Computed values

We ran ωB97X-V on an intermediate of the gas-phase oxidative addition Ru(CO)3 + GeH4 → RuH(GeH3)(CO)3 (singlet, with both the old and the new bonds) and found that its Ge-H distance (bond that the reaction breaks) is 1.69 Å, its Ge-H Mayer bond order (bond that the reaction breaks) is 0.57, its Ru-Ge distance (bond that the reaction forms) is 2.43 Å, its Ru-Ge Mayer bond order (bond that the reaction forms) is 0.56, its Ru-H distance (bond that the reaction forms) is 1.84 Å and its Ru-H Mayer bond order (bond that the reaction forms) is 0.35.

We ran ωB97X-D3(BJ) on the transition state of the gas-phase oxidative addition Ir(acac)(CO)2 + GeH4 → IrH(GeH3)(acac)(CO)2 (singlet path; acac: acetylacetonate) and found that its Ge-H distance (breaking bond) is 1.71 Å, its Ge-H Mayer bond order (breaking bond) is 0.64, its Ir-Ge distance (forming bond) is 2.74 Å, its Ir-Ge Mayer bond order (forming bond) is 0.31, its Ir-H distance (forming bond) is 1.73 Å and its Ir-H Mayer bond order (forming bond) is 0.35.

When the protolytic elimination of H2 from GeH(OH)3 + H2O to form Ge(OH)4 in the gas phase is calculated with ωB97X-D3(BJ), the Ge-H distance (reacting bond in the first reactant) is 1.53 Å, the Ge-H Mayer bond order (reacting bond in the first reactant) is 0.94, the Hirshfeld charge on the Ge in the first reactant is 0.57 e, the H-O distance (reacting bond in the second reactant) is 0.96 Å and the H-O Mayer bond order (reacting bond in the second reactant) is 1.00.